| Compound | Case | Functional | Remark | Result |
|---|---|---|---|---|
| a free-standing (011) film of 8 cation layers cut from polar orthorhombic (Pca21) Hf0.5Zr0.5O2 | polar axis c, Hf and Zr in alternate planes, with 1 × (O²⁻ added on the positive face and O²⁻ taken off on the negative face) per 37 Å² cell | r²SCAN+rVV10 | not checked against measurements; it may have no barrier to the lower form; only metastable | change from the bulk in the spacing between cation layers 1 and 2 (counted from the polarization's positive face) 4.6 %; change from the bulk in the spacing between cation layers 2 and 3 (counted from the polarization's positive face) -4.9 %; change from the bulk in the spacing between cation layers 3 and 4 (counted from the polarization's positive face) -4.6 %; change from the bulk in the spacing between cation layers 4 and 5 (counted from the polarization's positive face) -4.2 %; change from the bulk in the spacing between cation layers 5 and 6 (counted from the polarization's positive face) 1.0 %; change from the bulk in the spacing between cation layers 6 and 7 (counted from the polarization's positive face) 0.5 % |
| amorphous SiO2 with 4.1 OH per nm² | reaction O-H* + SiH2Me2 → O-SiHMe2* + H2 (first ligand exchange), 1.45 nm² cell | rev-vdW-DF2//r²SCAN+rVV10 | not checked against measurements; one patch of a glass that a learned potential made | adsorption energy before reaction (negative if bound) -0.62 eV; reaction energy (from the separated reactants to the separated products) -1.27 eV; reaction energy (from the separated reactants to the separated products, at the best site found) -1.32 eV; reaction energy (from the separated reactants to the adsorbed products, before desorption) -1.32 eV; desorption energy of the gaseous product 0.05 eV |
| the Σ41 (443)[1-10] symmetric tilt grain boundary in bcc Mo | - | r2SCAN | this method missed its lab check | grain boundary energy 2.132 J/m²; excess volume per area 0.25 Å |
| hafnium-doped wurtzite Al₀.₇₅Sc₀.₂₅N (18.8% of the cation sites) with 6.25% compensating cation vacancies | zero stress, one Al₂₄Sc₁₂Hf₉N₄₈ special quasirandom structure (SQS) | r2SCAN | the same calculation in r2SCAN+rVV10 missed its lab check | electromechanical coupling kt² 26.9 % |
| bare Mo(110) surface versus an amorphous Si₃N₄ surface with 4.3 NH₂ per nm² and 4.3 NH per nm² | initial uptake of MoCl5 after the inhibitor p-toluidine (100 Pa; a layer with a one-molecule gap in each cell wherever it stays), P_prec = 10 Pa | transition-state theory on optB88-vdW//r²SCAN+rVV10 (no better than guessing on published processes) | r2SCAN+rVV10 missed its lab check on sticking probabilities; first steps on ideal surfaces, not a film's selectivity; one patch of a glass that a learned potential made; the slab has a lower form; this approach missed its lab check on selectivity; uptake on Mo(110) may be too high; uptake on Si3N4 may be too high | log10 of the uptake rate on Mo(110) over that on Si3N4 (250 °C) 0.0; log10 of the uptake rate on Mo(110) over that on Si3N4 (400 °C) 0.0; log10 of the uptake rate on Mo(110) over that on Si3N4 (550 °C) 0.4 |
| reaction SiO* → O* + Si* on Si-terminated hexagonal MoSi2(10-11) | - | RPBE//rev-vdW-DF2 | not checked against measurements | reaction energy (each species adsorbed separately) -0.44 eV |
| Mg and Hf co-doped wurtzite Al₀.₆₇Sc₀.₃₃N (8.33% and 8.33% of cation sites, respectively) | no applied stress, one quasirandom Al₂₄Sc₁₆Hf₄Mg₄N₄₈ supercell, single-domain homogeneous reversal by way of the h-BN-type structure | r²SCAN+rVV10 | - | volume per cation site (at the transition state) 23.13 Å³; c/a ratio (at the transition state) 1.289; calculated band gap (at the transition state) 1.81 eV |
| Mo in place of one Al atom in the top plane of the Al-terminated γ-TiAl(110) surface | indices of the four-atom cell | BEEF-vdW on rescaled rev-vdW-DF2 geometries | the same calculation in rev-vdW-DF2 missed its lab check on pure metals | substitution energy (Mo taken from solid Mo, Al returned to solid Al) 1.41 eV; segregation energy (from the like site 5.5 Å deep, negative if this site is favored) 0.70 eV |